First-principles data

Crystal; System; Method; Remark; Apparent barrier (transition state vs. separated reactants) [eV]; Activation barrier from the adsorbed state [eV]; ΔE_TS, inhibited minus uninhibited surface, each at its best site [eV]
amorphous Si3N4 with 4.3×10¹⁴ cm⁻² NH2 and 4.3×10¹⁴ cm⁻² NH; "reaction N-H* + RuCpEt(CO)2 → N-RuEt(CO)2* + CpH (RuCpEt(CO)2 = dicarbonyl(cyclopentadienyl)(ethyl)ruthenium) at a full inhibitor layer of acetylacetone (enol) (bound by Hacac + NH2* → C5H7O2* + NH3; 3.4 per nm²), 1.16 nm² surface unit cell"; optB88-vdW//r2SCAN+rVV10; "not checked against measurements; from a constrained structure, not a true saddle; its edge-sharing tetrahedra may be unusually reactive; one patch of a glass that a learned potential made; the slab has a lower form"; 4.79; 5.62; 4.16
amorphous HfO2 with 6.7 OH/nm²; "reaction O-H* + Ru(tmm)(CO)3 → O-Ru(CO)3(tmm·H)* (Ru(tmm)(CO)3 = tricarbonyl(trimethylenemethane)ruthenium) at a full inhibitor layer of aniline (bound by aniline + OH* → C6H6N* + H2O; 4.2 per nm²), 1.19 nm² surface unit cell"; HSE06-D3(BJ)//r2SCAN+rVV10; "not checked against measurements; from a constrained structure, not a true saddle; one patch of a glass that a learned potential made"; 4.46; 5.00; 4.07